tetragonal Mg2PtSn (space group P4/mmm, #123), aluminum dopant on a platinum site, 1 out of 8 by PBEsol → density of states within about 0.4 eV of the Fermi energy 0.359 states/eV per atom
trigonal CdZn3S2Te2 (space group P3m1, #156), neutral vacancy on the cadmium sublattice, 32-atom host supercell by r²SCAN+SOC → calculated largest gap near E_F 1.029 eV, calculated ε(lowest unoccupied) − ε(highest occupied) 0.000 eV
Sr2Pd3CuZn4 (space group P-4m2), Au substituting for Zn (site 3 of 3), 12.5% Au by BEEF-vdW → density of states within about 0.4 eV of the Fermi energy 0.390 states/eV per atom
orthorhombic Li5NBr2 (space group Immm, #71), (010) surface plane, 12.0 Å thick by HSE06 → electron affinity χ 1.6 eV
monoclinic LiInP2O7 (lithium indium diphosphate) (space group P21, #4), magnesium dopant on a lithium site, 1 out of 6 by HSE06 → substitutional energy 1.4 eV
Mo2SSeTe2, neutral vacancy on the tellurium sublattice (site 2 of 2) in a sheet, 36-atom host supercell by LDA (remark: doubtful) → ionisation energy 5.3 eV
rhombohedral ZnInPS (space group R3m, #160) by PBEsol → bulk modulus B 68 GPa
monoclinic Hf2Zr3S7Se3 (space group Cm, #8), two-dimensional structure, number of layers: 2 by r²SCAN+D3(BJ) → electron affinity χ 5.2 eV